Task: estimate the ωB97M-V//r²SCAN+rVV10 result for the reaction O-Zr(C5H5)(NMe2)2* → O-Zr(C5H5)(NMeCH2)* + HNMe2 (hydrogen transfer between ligands; following O-H* + ZrCp(NMe2)3 → O-Zr(C5H5)(NMe2)2* + HNMe2; the grafted Zr is bonded to one O of the surface) on α-cristobalite SiO2(101) with 4.9 single silanols per nm² (1.63 nm² cell) (remark: not checked against measurements).
Answer: activation barrier 1.63 eV and reverse barrier (from the adsorbed products) 1.01 eV

Task: estimate the ωB97M-V//r²SCAN+rVV10 result for the reaction Si-H* + PCl3 → Si-Cl* + PHCl2 on H–Si(110) (every top-layer Si singly H-terminated) (slab cell with a surface area of 1.25 nm²) (remark: r2SCAN+rVV10 missed its lab check on barriers).
Answer: activation barrier (from the adsorbed state) 2.20 eV and transition-state energy (relative to the separated reactants) 1.84 eV